Computed values

Calculations on tetragonal intermetallic Rh₂PtAl (space group P4/mmm, No. 123) with PBEsol+DMFT yield a largest lasting moment of a d shell in the paramagnet of 0.079 μB, a largest instantaneous moment of a d shell of 1.221 μB and a mass enhancement of the quasiparticles of 1.117.
Calculations on tetragonal SnSi₂Ge₃ (space group I4̄m2, No. 119) with PBEsol (remark: without LO-TO splitting) yield a top optical phonon of 383 cm-1.
With PBEsol, we obtain for chalcopyrite beryllium silicon nitride (space group I4̄2d, No. 122) a lowest optical phonon at the zone centre (negative if imaginary) of 433.2 cm⁻¹, a mean electronic relative permittivity of 4.618, a long-wavelength refractive index (mean over directions) of 2.149 and a birefringence (extraordinary less ordinary index) of 0.010.
Calculations on HfTaSi2O7 (space group C2) with TM (remark: doubtful: it includes the strain energy of another functional's geometry) yield an energy of formation of -2.64 eV/atom.
Calculations on monoclinic calcium cadmium vanadium oxide (CaCdV₂O₇) (space group C2, No. 5) with r²SCAN yield a transverse speed of sound in a polycrystal of 2.826 km/s and an elastic Debye temperature of 387.6 K.
With r2SCAN+D3(BJ)-ATM, we obtain for tetragonal ordered Mg₀.₅Cd₀.₂₅Zn₀.₂₅Se (space group P4̄2m, No. 111) a hole mass (harmonic mean over directions) of 0.418 m_e.
With SevenNet-l3i5 (machine-learned potential), we obtain for monoclinic GdLaON (space group P2/m, No. 10) an energy of formation of -2.20 eV/atom.
Calculations on hexagonal silver copper gallium oxide (AgCuGa₂O₄) (space group P6̄m2, No. 187) with HSE06 yield a lattice constant a of 2.989 Å, a lattice constant c of 11.90 Å, a density of 6.761 g/cm³, a mean distance to the nearest neighbour of 1.954 Å, a shortest distance from O to its first shell of neighbours of 1.854 Å and a longest distance from O to its first shell of neighbours of 2.096 Å.
With CAM-B3LYP+SOC, we obtain for In2S3 (space group C2/m) (+3% biaxial strain in the (001) plane) a calculated band gap of 4.32 eV. Measurements on unstrained In2S3 (β, I41/amd) find a band gap of 2.0 eV (direct).
Calculations on FeGa2 (space group Fm-3m) with r²SCAN (remark: not the ground state; doubtful) yield a transverse speed of sound in a polycrystal of 2.491 km/s and an elastic Debye temperature of 338.9 K.
With HSE03, we obtain for cubic hafnium nitride (Hf₄N) (space group Pm3̄m, No. 221) (uniaxial [001] strain of -1.5%) (remark: without LO-TO splitting) a top optical phonon of 512 cm-1.
Calculations on tetragonal nickel arsenide (Ni₂As) (space group P4/nmm, No. 129) with N12-SX yield a calculated band gap of 0.00 eV.